Computed values

With rMS-RPBEl, we obtain for monoclinic ZnCdPb2Se4 [Pm] a calculated VBM–CBM gap of 1.54 eV.
Calculations on tetragonal AgPt2Fe [P4/mmm] with PBEsol yield an incompressibility of 203 GPa.
With PBEsol, we obtain for orthorhombic Na2SiS3 [Cmc21] a calculated smallest direct gap of 3.116 eV.
Calculations on trigonal Al2TiLa3O9 [P-3m1] with rMS-RPBEl yield a mean density of states in a window of roughly ±0.4 eV centred on E_F of 0.236 states/eV per atom, a spin polarization P close to the Fermi level of 78.76 % and a largest single-site spin moment (m_max) of 0.699 Bohr magnetons.
Calculations on monoclinic benzene (C6H6) (P = 1 GPa) with non-SCC DFTB+LJ (tight binding) yield a calculated VBM–CBM gap of 5.46 eV.
Calculations on rhombohedral Zn3Cd2STe4 [R3m] with r2SCAN yield an atomic volume of 29.2 Å³/atom.
Calculations on orthorhombic Au5Mo [Cmmm] with PBEsol (remark: not the ground state) yield a formation enthalpy of 0.25 eV per atom.
With r²SCAN+D3(BJ), we obtain for monoclinic Re2WS2Se4 [Cm] a formation enthalpy of -0.46 eV per atom.
With PBEsol, we obtain for cubic GaCoFeV [F-43m] (uniaxial strain ∥ [001]: -0.8%) an orbital magnetic moment of the most magnetic element of 0.008 Bohr magnetons, a strain energy per atom of 0.175 meV atom⁻¹ and a stress along the uniaxial loading direction (positive for tension) of -0.614 GPa.
With PET-OMat-S (machine-learned potential), we obtain for trigonal TiMnSb2 [P-3m1] an incompressibility of 80 GPa.
With r²SCAN+rVV10, we obtain for Ba4Co2AuZn [P-6m2] a calculated VBM–CBM gap of 0.00 eV.
Calculations on orthorhombic CoNa2Se2 [Ibam] (up-up-down spin configuration) with LDA (remark: doubtful) yield an energy referenced to the solution from a parallel initial spin alignment of 2.973 meV per Co atom.
With r2SCAN, we obtain for cubic Ru7Ta [Fm-3m] a mean density of states in a window of roughly ±0.2 eV centred on E_F of 0.899 states/eV per atom.
Calculations on monoclinic As2Te5 [C2/m] (-1% equibiaxial strain in (100)) with rev-vdW-DF2 yield a mean density of states in a window of roughly ±0.2 eV centred on E_F of 0.124 states/eV per atom, a strain energy per atom of 1.466 meV atom⁻¹ and a mean in-plane stress (negative in compression) of -0.751 GPa.
With HSE06, we obtain for monoclinic CdZn3Mg4Se8 [C2] (uniaxial strain ∥ [001]: +3%) an electron effective mass m* of 0.17 mₑ.
Calculations on Ti3W2 [R-3m] with r²SCAN+rVV10 yield a calculated VBM–CBM gap of 0.00 eV.
With HISS, we obtain for trigonal Zn6IrEuBa [P3m1] a calculated VBM–CBM gap of 0.00 eV.
Calculations on Ti2Cu6B [Fm-3m] with BEEF-vdW yield an atomic volume of 12.8 Å³/atom.
With optB88-vdW, we obtain for tetragonal Sn2Co [I4/mcm] (uniaxial strain ∥ [001]: -2.25%) a calculated VBM–CBM gap of 0.00 eV.
Calculations on Sr2Ca2SbBiSe [I4mm] with PET-MAD-S 1.6 (machine-learned potential) (remark: without LO-TO splitting) yield a highest-frequency Γ mode without LO–TO splitting of 351 cm-1.
Calculations on Na4IrS4 [C2/m] with r2SCAN (remark: not the ground state) yield a magnetization M of 0.33 Bohr magnetons per atom.
With LDA, we obtain for tetragonal Cr2ScGe2 [I4/mmm] a mean density of states in a window of roughly ±0.2 eV centred on E_F of 0.516 states/eV per atom and a largest single-site spin moment (m_max) of 2.774 Bohr magnetons.
Calculations on Fe2Co5Ni3 [C2/m] with MACE-MPA-0 (machine-learned potential) yield a lowest Γ-point phonon frequency excluding acoustic modes (imaginary reported as negative) of 109.9 cm-1.
Calculations on wolframite-type VInO4 with HLE17 yield a reciprocal of the direction-averaged inverse hole effective mass of 1.409 mₑ.